Calculated properties

Σ7(123) W GB whose interstitial site 2 is occupied by F
functional: PET-MAD (a learned potential)
segregation energy per defect: -3.78 eV
excess volume: 0.635 Å

Σ3(111) grain boundary in W with O at interstitial site 1 and Cl at the roomy substitutional site
functional: PET-MAD (a learned potential)
segregation energy per defect: -3.40 eV
excess volume: 1.91 Å

Σ9(221) boundary in copper with sulfur substituting for the host atom at the large-volume site
functional: PET-MAD (a learned potential)
segregation energy per defect: -0.0848 eV
excess volume: 0.985 Å

Σ11(113) CSL boundary in Ir with Cl occupying interstice 1 in a 2-fold enlarged cell
functional: PET-MAD (a learned potential)
segregation energy per defect: -0.43 eV
boundary energy: 0.171 J/m²
excess volume: 1.16 Å

Σ = 3 (112) boundary in molybdenum with two S_Mo defects per 3× cell (one at the large-volume site, one at the small-volume site)
functional: PET-MAD (a learned potential)
segregation energy per defect: -0.903 eV
boundary energy: -0.206 J/m²
excess volume: 0.798 Å

Σ5(310) grain boundary in Cu with O at interstitial site 1 (2-fold supercell)
functional: PET-MAD (a learned potential)
segregation energy per defect: -0.838 eV
boundary energy: 0.617 J/m²
excess volume: 0.402 Å

Σ13(510) grain boundary in W with B at interstitial sites 1 and 2
functional: PET-MAD (a learned potential)
segregation energy per defect: -3.28 eV
boundary energy: -1.88 J/m²
excess volume: 0.577 Å

(11-24) grain boundary in Ru with S in hole 1 and its roomy atom taken out and S for its tight atom
functional: PET-MAD (a learned potential)
segregation energy per defect: -1.83 eV
boundary energy: 0.0890 J/m²
excess volume: 0.846 Å